Simulation summary

Task: estimate the r2SCAN+rVV10 result for the (10-3) face of Zr4Te3 [No. 12].
Answer: work function φ 3.70 eV